| Compound | Space group | System | Method | Result |
|---|---|---|---|---|
| o'-phosphoric anhydride | - | self-trapped hole (STH) | r²SCAN+rVV10 | trapping energy 1.09 eV; level above valence band 2.62 eV; distortion energy 1.53 eV; hopping barrier 0.52 eV |
| BaGa$_{4}$O$_{7}$ | Pmn2$_{1}$ | substitutional fluorine on the oxygen site (FO), site 4b at 0.13 0.72 0.86, in the growth that favours it most | r²SCAN with HSE06 band edges | formation energy with Fermi level in mid gap -0.20 eV |